r2SCAN0 run on SrMgZr7O16 in P1 finished: theoretical band gap Eg = 6.6 eV
r2SCAN meta-GGA run on B2 PdAl finished: theoretical band gap Eg = 0.0 eV